Crystal & Space group & System & Theory & Remark & Effective mass of electrons [mₑ] & experimental value \\
\hline
h-ScN & P6$_3$/mmc & - & PBE & - & 0.35 & - \\
cubic perovskite AlLaO$_3$ & - & - & PBEsol & - & 0.54 & - \\
Al1 As1 In1 P1 & R3m & - & PBE & - & 0.08 & - \\
Cl1 Cs1 I2 Sn1 & P4/mmm & - & r2SCAN & - & 0.09 & - \\
Cd1 S1 Se1 Zn1 & Pmm2 & 1 + 1 superlattice & PBE & - & 0.10 & - \\
SnGe3S2TeSe & Pm & 2 + 2 superlattice & rev-vdW-DF2 & - & 0.32 & - \\
Cs1 Lu1 S2 & R-3m & - & BLYP & - & 0.49 & - \\
Cu2 Nb1 O6 Ta1 & R-3 & 1 + 1 superlattice & LDA & - & 0.54 & - \\
Mo1 S2 Se2 W1 & P-6m2 & 2 + 2 superlattice & rev-vdW-DF2 & - & 0.49 & - \\
2H-ZnSe & - & - & PBEsol & - & 0.10 & ZnSe (cubic, F-43m): electron mass 0.17 m_e \\
Ge1 Hf1 O8 Zr2 & P1 & 2 + 2 superlattice & PBEsol & - & 1.61 & - \\
Zn2SeTe & Pmn21 & - & optB88-vdW & - & 0.07 & - \\
Ge1 Ni2 Si1 Ti2 & R3m & 1 + 1 superlattice & RPBE & - & 0.91 & - \\
Cd1 Hg2 Mg2 Te6 Zn1 & Pmm2 & 1 + 1 superlattice & r2SCAN & - & 0.10 & - \\
Ge1 Se1 Sn1 Te1 & Pm & - & LDA & doubtful: the gap is so narrow that the bands may be inverted & 0.18 & - \\
NaAgCl2 & P4/nmm & 2 + 2 superlattice & PBE & - & 0.36 & - \\